CaRu2As2 [I4/mmm], r2SCAN structure; r2SCAN + Boltzmann transport with a constant mean free path (remark: not checked against measurements); transverse ordinary magnetoresistance Δρ/ρ0 (three-axis mean, B × mean free path = 100 T·nm): 0.39 %; transverse ordinary magnetoresistance Δρ/ρ0 (three-axis mean, B × mean free path = 1000 T·nm): 15 %; longitudinal orbital magnetoresistance Δρ/ρ at Bℓ = 100 T nm, averaged over three axes: 0.14 %; longitudinal orbital magnetoresistance Δρ/ρ at Bℓ = 1000 T nm, averaged over three axes: 5.2 %
sodium calcium tantalum oxide Na2Ca2Ta3O10 [No. 139], r²SCAN geometry; LAK + Boltzmann transport with a constant mean free path (remark: not checked against measurements); transverse ordinary magnetoresistance Δρ/ρ0 (three-axis mean, B × mean free path = 100 T·nm): 1.0 %; transverse ordinary magnetoresistance Δρ/ρ0 (three-axis mean, B × mean free path = 1000 T·nm): 64 %; longitudinal orbital magnetoresistance Δρ/ρ at Bℓ = 100 T nm, averaged over three axes: 0.39 %; longitudinal orbital magnetoresistance Δρ/ρ at Bℓ = 1000 T nm, averaged over three axes: 5.1 %
intermetallic LuAu3Al7 [No. 167], r²SCAN geometry; r2SCAN+SOC + Boltzmann transport with a constant mean free path (remark: not checked against measurements); transverse ordinary magnetoresistance Δρ/ρ0 (three-axis mean, B × mean free path = 100 T·nm): 1.9 %; transverse ordinary magnetoresistance Δρ/ρ0 (three-axis mean, B × mean free path = 1000 T·nm): 51 %; longitudinal orbital magnetoresistance Δρ/ρ at Bℓ = 100 T nm, averaged over three axes: 1.2 %; longitudinal orbital magnetoresistance Δρ/ρ at Bℓ = 1000 T nm, averaged over three axes: 28 %
Th3P4-type La3Te4, r²SCAN geometry; HSE06 + Boltzmann transport with a constant mean free path (remark: not checked against measurements; without dispersion, so weakly bound layers or chains may lie too far apart); transverse ordinary magnetoresistance Δρ/ρ0 (three-axis mean, B × mean free path = 100 T·nm): 0.57 %; transverse ordinary magnetoresistance Δρ/ρ0 (three-axis mean, B × mean free path = 1000 T·nm): 11 %; longitudinal orbital magnetoresistance Δρ/ρ at Bℓ = 100 T nm, averaged over three axes: 0.23 %; longitudinal orbital magnetoresistance Δρ/ρ at Bℓ = 1000 T nm, averaged over three axes: 3.2 %
intermetallic ScAg4 [No. 87], r²SCAN geometry; PBEsol + Boltzmann transport with a constant mean free path (remark: not checked against measurements); transverse ordinary magnetoresistance Δρ/ρ0 (three-axis mean, B × mean free path = 100 T·nm): 1.2 %; transverse ordinary magnetoresistance Δρ/ρ0 (three-axis mean, B × mean free path = 1000 T·nm): 31 %; longitudinal orbital magnetoresistance Δρ/ρ at Bℓ = 100 T nm, averaged over three axes: 0.73 %; longitudinal orbital magnetoresistance Δρ/ρ at Bℓ = 1000 T nm, averaged over three axes: 15 %
KBi2 [Fd-3m], r2SCAN structure; LAK + Boltzmann transport with a constant mean free path (remark: not checked against measurements; without dispersion, so weakly bound layers or chains may lie too far apart); transverse ordinary magnetoresistance Δρ/ρ0 (three-axis mean, B × mean free path = 100 T·nm): 3.6 %; transverse ordinary magnetoresistance Δρ/ρ0 (three-axis mean, B × mean free path = 1000 T·nm): 82 %; longitudinal orbital magnetoresistance Δρ/ρ at Bℓ = 100 T nm, averaged over three axes: 2.5 %; longitudinal orbital magnetoresistance Δρ/ρ at Bℓ = 1000 T nm, averaged over three axes: 46 %
A15 Nb3Rh, r²SCAN geometry; HSE06 + Boltzmann transport with a constant mean free path (remark: not checked against measurements); transverse ordinary magnetoresistance Δρ/ρ0 (three-axis mean, B × mean free path = 100 T·nm): 1.4 %; transverse ordinary magnetoresistance Δρ/ρ0 (three-axis mean, B × mean free path = 1000 T·nm): 27 %; longitudinal orbital magnetoresistance Δρ/ρ at Bℓ = 100 T nm, averaged over three axes: 0.64 %; longitudinal orbital magnetoresistance Δρ/ρ at Bℓ = 1000 T nm, averaged over three axes: 4.8 %
La3Ni2B2N3 [No. 139], r²SCAN geometry; PBEsol + Boltzmann transport with a constant mean free path (remark: not checked against measurements); transverse ordinary magnetoresistance Δρ/ρ0 (three-axis mean, B × mean free path = 100 T·nm): 2.3 %; transverse ordinary magnetoresistance Δρ/ρ0 (three-axis mean, B × mean free path = 1000 T·nm): 58 %; longitudinal orbital magnetoresistance Δρ/ρ at Bℓ = 100 T nm, averaged over three axes: 1.0 %; longitudinal orbital magnetoresistance Δρ/ρ at Bℓ = 1000 T nm, averaged over three axes: 20 %